PBEsol on HSE06 geometries predicts that vanadium (V, which isn't a vacancy) on La's site in hexagonal La2O3 in P-3m1 (charge +1, spin 1/2, about Cs symmetry, nucleus: O with 1 V at 1.83 Å and 3 La at 2.41 Å, 1.83 Å from the atom with the most spin) has an isotropic part of the ¹⁷O hyperfine tensor of 1.79 MHz, an anisotropic part b of the ¹⁷O hyperfine interaction (A∥ = a$_{iso}$ + 2b) of -9.46 MHz, a C$_Q$(¹⁷O) of -2.35 MHz and a Voronoi spin population of the atom of 0.045 electrons.

DD-PBE0 on HSE06 geometries predicts that a pair made of substitutional La on the Al site and substitutional La on the Al site (LaAl–LaAl) in α-Al$_2$O$_3$ (charge +1, spin 1/2, about C1 symmetry, nucleus: Al with 6 O at 1.85 to 1.99 Å, 1.87 Å from the atom with the most spin) (remark: the isotropic part lacks core polarization) has a ²⁷Al isotropic hyperfine coupling constant of -11.8 MHz and a b(²⁷Al) = (A$_∥$ − A$_{iso}$)/2 of 0.70 MHz.

r²SCAN gives a pair made of substitutional Sn on the Ga site and substitutional N on the As site (SnGa–NAs) in ZB GaAs (lowest-energy configuration for each charge state) (remark: the pair may not be bound) a relaxation volume at charge +1, Fermi level at the top of the valence band of -16.1 Å^3, a relaxation volume for q = +1, E$_F$ at the CBM of 1.6 Å^3, a linear strain dependence of the formation energy under in-plane biaxial tension on (001), defect charge +1, Fermi level pinned at the valence band edge of 83 meV/%, a strain derivative of the defect formation energy for uniaxial stress along [110] (tensile strain positive), charge state +1, E$_F$ at the VBM, minimum over defect orientations of 38 meV/% and a maximum strain derivative of the defect formation energy over orientations, uniaxial tension along [110], charge state +1, Fermi level at the VBM of 44 meV/%.

r²SCAN predicts that Cl on C's site next to Si on C's site in 4H-SiC in P63mc (4H polytype, charge +2, Cs symmetry, local vibrational mode: the highest of 2, in a phonon gap) (remark: its lab check passed, but had no case like this) has a ²⁸Si→³⁰Si isotope shift of the harmonic frequency for the defect's Si atom of -11.0 cm^-1.